DFT results

Pt4NiCa (P-6m2)
functional: r2SCAN
net magnetic moment μ: 0.0 μ_B/atom

ordered In0.875Al0.125P (F-43m)
functional: HSE06
theoretical energy gap: 1.7 eV

Al2Mn2Si (P4/nmm)
functional: r2SCAN
shear modulus G: 82 GPa
modulus of elasticity in tension: 203 GPa

In5Zn7N8 (P3m1)
functional: r2SCAN
net magnetic moment μ: 0.0 μ_B/atom

dimagnesium silicate (Cmc21)
functional: r2SCAN
ε_∞ (r2SCAN): 3.08

Zr15Cs4C12O6 (P-3)
functional: r²SCAN+rVV10
volume per atom: 24 Å3/atom

Ga2BAs3 (Cc)
functional: r2SCAN
density ρ: 5.38 g/cm3
energy relative to the most stable decomposition products: 98 meV per atom
cohesive energy of the solid: 3.66 eV/atom

Ta2Sr4O9 (P21/c)
functional: r2SCAN
B_0: 120 GPa

ScHfTaNbC4 (P2/m), (111) surface
functional: r2SCAN
workfunction: 3.7 eV

RbW2O6 (Cmmm)
functional: r2SCAN
B_0: 107 GPa

Sr7NaO7F (P213), (100) facet, another cut
functional: PBEsol
specific surface energy: 0.6 J m-2

Ce2LiKO5 (I4/mcm), (102) facet
functional: r2SCAN
ionization energy: 4.7 eV

Ba3ZrTi2N6 (Pmmn)
functional: r2SCAN
density ρ: 5.66 g/cm3
energy relative to the most stable decomposition products: 11 meV per atom
cohesive energy of the solid: 5.68 eV/atom

Mg5Cd24SiSe30 (C2)
functional: HSEsol
net magnetic moment μ: 0.0 μ_B/atom

CoAlSi (F-43m), (110) surface, no spin
functional: r2SCAN
workfunction: 4.7 eV

dipotassium monosulfide (Pnma), (010) facet, atoms: as cut
functional: r²SCAN+rVV10
semilocal ionisation potential IP = E_vac − E_V: 4.33 eV
E_vac − E_CBM (semilocal DFT): 1.41 eV

MgSi2O5 (Cmme)
functional: r2SCAN
net magnetic moment μ: 0.0 μ_B/atom

ordered Zr0.75Ti0.25N (R-3m)
functional: r2SCAN
density ρ: 6.86 g/cm3
energy relative to the most stable decomposition products: 48 meV per atom
cohesive energy of the solid: 7.02 eV/atom
electronic DOS g(E_F): 0.34 per eV per atom

Al2FeB2 (P4/mbm)
functional: r2SCAN
B_0: 197 GPa

In3Te2Se2 (C2/m), (40-1) surface
functional: r²SCAN+rVV10
specific surface energy: 0.4 J m-2

BeBaSiO2F4 (P21)
functional: HSE06
theoretical E_g^dir: 7.59 eV

Ga3BiO6F2 (Cmmm)
functional: evGW0 from r²SCAN
evGW0 direct band gap: 2.69 eV

cubic perovskite ZnAgF3
functional: r2SCAN
net magnetic moment μ: 0.0 μ_B/atom

InNb8Ta8Se6S (Cm), (001) facet
functional: r²SCAN+rVV10
specific surface energy: 0.4 J m-2